Simulation summary

Cd3AlGaSnO8 [Cm]; revTPSS (remark: doubtful: it includes the strain energy of another functional's geometry); excess enthalpy over a mechanical mixture of Cm Cd3Ga2SnO8 and Cm Cd3Al2SnO8 2.878 meV atom⁻¹